DFT-HSE06 run on Zr2Al3 (Fdd2) finished: theoretical E_gap = 0.00 eV
DFT-HSE06 run on In3GaSb4 (I212121) finished: theoretical E_gap = 0.33 eV
DFT-HSE06 run on NaAg2AlCl6 (R3), +2.4% biaxial strain in the (10-10) plane finished: theoretical E_gap = 4.25 eV
DFT-HSE06 run on CoNiGe2Si2 (R3m) finished: theoretical E_gap = 0.00 eV
DFT-HSE06 run on cubic ScPb2TaO6 (Fm-3m), at 6 GPa finished: theoretical E_gap = 3.66 eV
DFT-HSE06 run on In6AlAs6P (R3m) finished: theoretical E_gap = 0.68 eV
v2-sregTM run on SrCu3 (R-3m) finished: theoretical E_gap = 0.00 eV
M08-HX run on Hg3Zn5S6Se2 (P3m1) finished: theoretical E_gap = 3.13 eV
DD-r²SCANH run on stannite Cu2ZnSiS4 finished: theoretical E_gap = 2.63 eV; vs experiment: Cu2ZnSiS4 (orthorhombic, wurtzite-derived, Pmn21): band gap = 2.94 eV
DFT-HSE06 run on BaAuCdGe2 (I-4m2) finished: theoretical E_gap = 0.00 eV
PBE0 run on SC16 AlAs, on the lattice of GaAs finished: theoretical E_gap = 1.71 eV; vs experiment: unstrained AlAs (F-43m): band gap = 2.16 eV (approximate)
DFT-HSE06 run on MnFe8Ni3 (Pmmm), at 2.5 GPa finished: theoretical E_gap = 0.00 eV
DFT-r2SCAN run on OsRuRh8 (P2/m), -3% biaxial strain in the (100) plane finished: theoretical E_gap = 0.00 eV
GW (G₀W₀@HSE06) run on InAlPAs (Pmm2) finished: theoretical E_gap = 2.13 eV
DD-PBE0 run on CsKS (Pnma), on the lattice of RbKS finished: theoretical E_gap = 4.46 eV
DFT-HSE06 run on FeIrO4 (I41md) (remark: doubtful) finished: theoretical E_gap = 0.78 eV
HSE06+D3(BJ) run on Sn2HfSe5S (Cm) finished: theoretical E_gap = 0.90 eV
PBEsol+SOC run on MnPd6Au2 (C2/m) finished: theoretical E_gap = 0.00 eV
HSE12s+SOC run on HfPt2Se5Te (P3m1), -1.5% biaxial strain in the (0001) plane finished: theoretical E_gap = 0.00 eV
r²SCANh run on Sr2AlNbO6 (P4/mmm), P4/mmm order with 67% unlike pairs finished: theoretical E_gap = 3.52 eV
DFT-PBEsol run on Ti3Te4 (C2/m) finished: theoretical E_gap = 0.00 eV
EV93 run on LiLuNiPb (F-43m) finished: theoretical E_gap = 0.30 eV
PBEsol+SOC run on Rh3Ni (P6_3/mmc), at 8 GPa finished: theoretical E_gap = 0.00 eV
DFT-HSE06 run on RuRhNiAg (Cmm2) finished: theoretical E_gap = 0.00 eV